C4Si3Ti (P-4m2, no. 115) by PBE0 -> calculated VBM–CBM gap 2.61 eV
HfSe2TaTe2, isolated sheet, on the lattice of HfVSe2Te2 by DFT (PBEsol) -> calculated VBM–CBM gap 0.00 eV
AsHgInS3 (Cc, no. 9) by HSE06@PBE -> calculated VBM–CBM gap 1.47 eV
Ga8S7Se (P3m1, no. 156) by HSE06@PBE -> calculated VBM–CBM gap 2.17 eV
GST124, isolated sheet, +1% uniaxial strain along a shortest lattice vector by HSE06 hybrid DFT (remark: doubtful: the step to a band edge, which was taken from another method's bands, may not hold here) -> calculated VBM–CBM gap 0.46 eV
CuPt (P4/mmm), +1.5% shear strain between [100] and [001] by DFT (PBE) -> calculated VBM–CBM gap 0.00 eV
CLLC (I4/mmm, no. 139) by HSE06@PBE (remark: doubtful: the result may have an error that comes from the set-up or the analysis) -> calculated VBM–CBM gap 8.28 eV
GeN4Si2 (R3m, no. 160) by HSE06@PBE -> calculated VBM–CBM gap 3.87 eV